Computed values

Bi2O2Te (I4/mmm), +0.8% equibiaxial strain in (100) by DFT (LDA) -> density of states within about 0.2 eV of the Fermi level 0.069 states/eV per atom
PbZn4Se5 (I4/mmm) by PET-OMat-S (machine-learned potential) -> volume 22.0 Å³/atom
Ca3SnF2 (Cmcm), under 2 GPa pressure by N12-SX -> theoretical band gap 1.41 eV
Co2Ni2IrAl5 (P2/m) by DFT-r2SCAN -> volume 12.1 Å³/atom